According to HSE, LaTaN2O in Fmmm (+1.5% biaxial strain in the (100) plane, other dimensions held) has a nearest-neighbor distance averaged over all atoms of 2.157 Å, a shortest O–X distance (X in the first shell) of 2.031 Å and a longest O bond length in the first coordination shell of 2.031 Å.